The reaction O-H* + Hf(NMe2)4 → O-Hf(NMe2)3* + HNMe2 (Hf(NMe2)4 = tetrakis(dimethylamido)hafnium) at a full inhibitor layer of 1-hexyne (bound by BuCCH + OH* → C6H9* + H2O; 5.0 per nm²) on amorphous HfO2 with 6.7 OH per 100 Å² of surface (1.19 nm² supercell, gas pressure 10 Pa) was studied in transition-state theory on HSE06-D3(BJ)//r2SCAN+rVV10 (remark: not checked against measurements; from a constrained structure, not a true saddle; one patch of a glass that a learned potential made; with estimated vibrations), where its log10 of the rate constant of the reaction from the adsorbed state in s⁻¹ (250 °C) equals -45.4. Within r2SCAN+rVV10, dicarbonyl(cyclopentadienyl)cobalt adsorbed on TiN(111) ending in a complete oxygen layer at the would-be nitrogen sites, with every third O atom bonded to H (lateral cell area: 0.93 nm²) is found to have a shortest distance from the molecule's O to the surface's H of 2.25 Å and a net Bader charge of the adsorbed molecule of 0.06 e.